Simulation summary

- F6 In1 Sc1 [R3̄, rhombohedral], gap: HSE06, wavelength: 589, thickness: 500: r²SCAN+rVV10 with independent particles and HSE06's gap, where absorption reaches 1 per μm (remark: by direct transitions alone, 0.18 eV above the indirect gap) photon energy at which absorption reaches 1 per μm 8.53 eV
- B1 N3 Sr3 [P4/mmm, tetragonal], gap: HSE06, wavelength: 589, thickness: 500: r²SCAN with independent particles and HSE06's gap, where absorption reaches 1 per μm (remark: 0.55 eV above the gap) photon energy at which absorption reaches 1 per μm 1.88 eV
- rock-salt BaS [Fm-3m], gap: HSE06, wavelength: 589, thickness: 500: r²SCAN with independent particles and HSE06's gap, where absorption reaches 1 per μm (remark: by direct transitions alone, 0.14 eV above the indirect gap) photon energy at which absorption reaches 1 per μm 3.28 eV
- rhombohedral CsGeCl₃ [R3m, rhombohedral], gap: HSE06, wavelength: 589, thickness: 500: r²SCAN+rVV10 with independent particles and HSE06's gap, where absorption reaches 1 per μm photon energy at which absorption reaches 1 per μm 2.45 eV
- Bi1 Na1 O3 [Cmcm, orthorhombic], gap: HSE06, wavelength: 589, thickness: 500: r²SCAN with independent particles and HSE06's gap, where absorption reaches 1 per μm (remark: by direct transitions alone, 0.25 eV above the indirect gap) photon energy at which absorption reaches 1 per μm 2.10 eV
- As2 Be1 Si1 [Pmc2₁, orthorhombic], gap: HSE06, wavelength: 589, thickness: 500: r²SCAN with independent particles and HSE06's gap, where absorption reaches 1 per μm (remark: by direct transitions alone, 0.63 eV above the indirect gap) photon energy at which absorption reaches 1 per μm 1.86 eV
- vacancy-ordered double perovskite Cs₂SnBr₆ [Fm3̄m, cubic], gap: HSE06, wavelength: 589, thickness: 500: r²SCAN+rVV10 with independent particles and HSE06's gap, where absorption reaches 1 per μm photon energy at which absorption reaches 1 per μm 2.77 eV
- grossite CaAl₄O₇, gap: HSE06, wavelength: 589, thickness: 500: r²SCAN+rVV10 with independent particles and HSE06's gap, where absorption reaches 1 per μm photon energy at which absorption reaches 1 per μm 6.22 eV